Computed values

[PBEsol] CoB [No. 63], shear strain of +3.38% between the [010] and [100] directions: density of states within about 0.2 eV of the Fermi level = 0.349 states/eV per atom, mean Fermi velocity = 3.222 10⁵ m/s, energy relative to the unstrained cell = 4.294 meV/atom, shear stress = 5.385 GPa
[PBEsol] BaLa2Ga3 [P4/mmm], on the lattice of CaLa2Ga3: density of states within about 0.2 eV of the Fermi level = 0.703 states/eV per atom
[MS2] V₂CuGa [No. 47]: density of states within about 0.2 eV of the Fermi level = 0.875 states/eV per atom, mean Fermi velocity = 3.055 10⁵ m/s
[HSE06] BaCuAs₂ [No. 63], under biaxial strain of -1.5% in the (001) plane: density of states within about 0.2 eV of the Fermi level = 0.238 states/eV per atom
[r2SCAN+SOC] PbSi₄C [No. 44], -1.2% [010] uniaxial strain: density of states within about 0.2 eV of the Fermi level = 0.249 states/eV per atom, energy relative to the unstrained cell = 1.157 meV/atom, uniaxial stress, positive in tension = -1.641 GPa
[r²SCAN] Ni₅SiAs [No. 123], uniaxial strain ∥ [001]: +1%, transverse dimensions constant: density of states within about 0.2 eV of the Fermi level = 0.545 states/eV per atom, energy relative to the unstrained cell = 0.861 meV/atom, uniaxial stress, positive in tension = 2.375 GPa
[PBEsol] SrLaCo2N2 [P-4m2]: density of states within about 0.2 eV of the Fermi level = 0.516 states/eV per atom, shear modulus (Hill average) = 55.56 GPa, Young's modulus (Hill average) = 145.5 GPa, elastic constant C11 = 313.1 GPa, elastic constant C12 = 47.35 GPa, elastic constant C13 = 66.85 GPa
[SCAN] Ru2PtNi [P4mm]: density of states within about 0.2 eV of the Fermi level = 1.123 states/eV per atom, mean Fermi velocity = 4.030 10⁵ m/s